Compound & Functional & Remark & Log10 of the backward rate constant in s⁻¹ (300 °C, per site at unit coverages) \\
\hline
*CH2CH2I → *C2H4 + *I over Ru(0001) & harmonic transition-state theory on RPBE//rev-vdW-DF2 & no saddle, as the path falls straight to the products; a reactant or product has no intact minimum & -3.3 \\
MoF5* + AlH3F* → MoHF5* + AlH2F* on Mo(110) & harmonic transition-state theory on rev-vdW-DF2 & this method missed its lab check on barriers; only an estimate, as no saddle converged; a reactant or product has no intact minimum & 2.3 \\
elementary step SiClOH* + * → SiOH* + Cl* on tetragonal MoSi2(112) with Si termination & harmonic transition-state theory on optB88-vdW//rev-vdW-DF2 & the same calculation in rev-vdW-DF2 missed its lab check on barriers; the surface itself rearranges; a lower minimum than the products' lies just after the saddle & 8.6 \\